Calculated properties

thermal ALD of CoSi2 on Co/Si-terminated CoSi2(110) from Co(acac)2, then SiH2Cl2 (doses: 10 Pa for 2 s then 100 Pa for 10 s, with 5 s purges, acac: acetylacetonate) was studied in a mean-field microkinetic model on RPBE//rev-vdW-DF2 (worse than guessing on published processes) (remark: this model missed its lab check; the model has no sink for the precursor's carbon, so any that stays limits growth; some by-products' volatility is assumed; saturation is unsure, as dense layers rebuild the surface; no growth of CoSi2; that may be false, as this functional puts deposition too far uphill), where its net Co growth per cycle at 100 °C equals 0.00 atoms/nm², its net Si growth per cycle at 100 °C equals 0.00 atoms/nm², its net Co growth per cycle at 200 °C equals 0.00 atoms/nm², its net Si growth per cycle at 200 °C equals 0.00 atoms/nm², its net Co growth per cycle at 300 °C equals 0.00 atoms/nm² and its net Si growth per cycle at 300 °C equals 0.00 atoms/nm².
Within a mean-field microkinetic model on r²SCAN+rVV10//rev-vdW-DF2 (worse than guessing on published processes), three-reactant thermal ALD of cobalt on the Co(0001) facet, with a Co(CH$_{2}$CHCH$_{2}$)(CO)$_{3}$ dose, then an O$_{2}$ dose, then a CH$_{3}$OH dose (doses: 10 Pa for 2 s then 100 Pa for 10 s then 100 Pa for 10 s, with 5 s purges) (remark: this model missed its lab check; the model has no sink for the precursor's carbon, so any that stays limits growth; saturation is unsure, as dense layers rebuild the surface; unlimited, CVD-like growth from an endless supply of gas, with solid C favoured; the precursor alone deposits more if its residues can form a compound) is found to have a net Co growth per cycle at 300 °C of 13 atoms/nm² and a net Co growth per cycle at 400 °C of 20 atoms/nm².